DFT results

ZnCdGaNO2 in P21
functional: HSE06 hybrid DFT
density: 6.212 g cm⁻³
average nearest-neighbor distance ⟨dNN⟩: 1.962 Å
lattice constant a: 5.743 Å
b-axis lattice constant: 5.385 Å
length of lattice vector c: 5.816 Å
β (conventional cell): 119.3 deg

Y2ZnIn, (110) film, about 8 Å thick, with Ga for the outermost In
functional: r2SCAN meta-GGA
D(E) averaged from about 0.2 eV below to about 0.2 eV above EF: 0.766 states/eV per atom

TiCo7Al8 in Cmmm, middle pair
functional: PBEsol+DMFT
largest lasting magnetic moment of any d shell in the paramagnetic regime: 0.595 Bohr magnetons
largest unscreened (instantaneous) d-shell local moment: 1.715 Bohr magnetons

ScHfZr2 in P4/mmm, neutral Sc vacancy, 32-atom cell
functional: r2SCAN meta-GGA
average outward displacement of the defect's nearest neighbors: 0.006 Å
maximum host-atom displacement Δr_max: 0.049 Å

Bi8SeS5 in C2/m
functional: rev-vdW-DF2
D(E) averaged from about 0.4 eV below to about 0.4 eV above EF: 0.211 states/eV per atom
alloy formation enthalpy from the R-3m parent compounds Bi4Se3 and Bi4S3: 7.812 meV per atom

MgHf2Zr in P4mm
functional: HSE06 hybrid DFT
D(E) averaged from about 0.4 eV below to about 0.4 eV above EF: 0.780 states/eV per atom

WAs2 in C2/m, neutral interstitial K, 36-atom cell, As-rich
functional: HSE06 hybrid DFT
remark: doubtful: it includes the strain energy of another functional's geometry
energy of formation: 8.21 eV

ScTaCo2Bi2 in Pmn21, (100) facet, 8.6 Å film
functional: SG4
remark: doubtful: it includes the strain energy of another functional's geometry
surface energy per unit area: 1.68 J/m2

Ba2MgRuO6 in Fm-3m, Fe incorporated on the Mg sublattice, 1 in 4
functional: r²SCAN+rVV10
remark: not the ground state
substitution energy: 1.85 eV

SrMg3La2 in P4/mmm, (110) facet, 11.3 Å film
functional: HSE06 hybrid DFT
remark: doubtful: it includes the strain energy of another functional's geometry
surface energy per unit area: 0.70 J/m2

YBr3 in R-3, sheet, 3 layers
functional: r²SCAN+D3(BJ)
calculated minimum direct band gap: 4.540 eV

SrO4Cl2 in Ccce
functional: PBEsol+D3
conduction-band effective mass: 0.72 m₀

YAsO in Imm2, (100) facet, 9.8 Å film
functional: HSE06 hybrid DFT
remark: doubtful: the cell's symmetry or starting geometry may have kept it from a lower structure
D(E) averaged from about 0.2 eV below to about 0.2 eV above EF: 0.338 states/eV per atom

Zr4TaN4 in I4/m
functional: PET-MAD-S 1.6 (machine-learned potential)
remark: without LO-TO splitting
ω_max(Γ): 541 cm^-1

LaAu, (001)-oriented film, about 9 Å thick
functional: HSE06 hybrid DFT
calculated band gap Eg: 0.00 eV

ThZn4 in I4/mmm, (100) facet, 6.3 Å film
functional: PET-OMat-S (machine-learned potential)
surface energy per unit area: 1.19 J/m2